First-principles data

The (0 1 0) surface of LaAuZn2Si (#44) (12.7 Å thick film) was studied in r2SCAN meta-GGA, where its work function equals 3.73 eV.
The (1 0 0) surface of BaPd2Al (#59) (6.5 Å thick film) was studied in r2SCAN meta-GGA, where its work function equals 3.13 eV.
The (100) surface of BaCuGa3 (I4mm) (8.8 Å film) was studied in r²SCAN+D3(BJ)-ATM, where its work function equals 3.36 eV.
Within r2SCAN meta-GGA, the (10-10) surface of Y6GaSn2 (#189) (14.2 Å thick film) is found to have a work function of 2.95 eV.
Within HSE06 hybrid DFT, the (0 0 1) surface of TiIrGe (#62) (14.7 Å thick film) is found to have a work function of 4.35 eV.
Within DFT (PBEsol), the (1 0 0) surface of In2BiO5 (#15) (10.3 Å thick film) (remark: doubtful: the cell's symmetry or starting geometry may have kept it from a lower structure) is found to have a work function of 5.66 eV.
A (100) film of Ba2In3Bi2 (about 12 Å thick (on the ordered crystal's own axes)) was studied in HSE06 hybrid DFT (remark: doubtful: this k-mesh is coarse for a metal), where its work function equals 3.23 eV.
The (100) surface of MoRu6 (C2/m) (8.4 Å film) was studied in r2SCAN meta-GGA, where its work function equals 4.38 eV.
The (11-20) surface of BaRhZn2 (#160) (8.7 Å thick film) was studied in HSE06 hybrid DFT, where its work function equals 2.95 eV.
The (0001) surface of Ca3Mg4Y2 (#164) (10.2 Å thick film) was studied in r²SCAN+SOC, where its work function equals 2.62 eV.
Within DFT (PBEsol), the (1 0 0) surface of MnRu3 (#59) (8.3 Å thick film) is found to have a work function of 4.98 eV.
The (1 1 0) surface of Ca3Pd2Au (#123) (4.9 Å thick film) was studied in HSE12, where its work function equals 2.62 eV.
The (1 0 1) surface of BaAl2Si2 (#139) (16.0 Å thick film) was studied in SOGGA, where its work function equals 4.19 eV.
Within DFT (PBEsol), the (1 1 0) surface of Ta2WMn (#225) (11.1 Å thick film) is found to have a work function of 4.81 eV.
Within SOGGA, a film, in (110) orientation, of MgCu5 (thickness ≈ 10 Å, indexed as {311} in the underlying cubic cell, Au substituted for the outermost Cu) is found to have a work function of 4.82 eV.
Within HSE12s, the (0 1 0) surface of Ta2W2C3Si (#12) (4.6 Å thick film) is found to have a work function of 4.56 eV.
Within HSE06 hybrid DFT, the (10-10) surface of FeCoNi2 (P-3m1) (8.5 Å film) is found to have a work function of 4.34 eV.
Within r2SCAN meta-GGA, the (10-10) surface of Sc3Ru2Ir (#164) (7.8 Å thick film) is found to have a work function of 3.70 eV.
Within rev-vdW-DF2, a 2D form of Hf2STe3 (#12) (3 layers thick) is found to have a work function of 5.00 eV.
The (1 1 0) surface of Ti2FeCoSb2 (#122) (4.1 Å thick film) was studied in DFT (PBEsol), where its work function equals 4.12 eV.
The (0 1 0) surface of Sc3Mn2PdGe3 (#38) (5.6 Å thick film) was studied in HSE06 hybrid DFT (remark: not the ground state; doubtful), where its work function equals 3.59 eV.
Within rev-vdW-DF2, the (1 0 1) surface of ZrTiPd (#123) (12.2 Å thick film) is found to have a work function of 3.37 eV.
The (11-20) surface of NiAgCu4 (#164) (7.8 Å thick film) was studied in DFT (PBEsol), where its work function equals 4.47 eV.
The (0 1 0) surface of HfNb3C2N2 (#8) (4.6 Å thick film) was studied in optB88-vdW, where its work function equals 4.07 eV.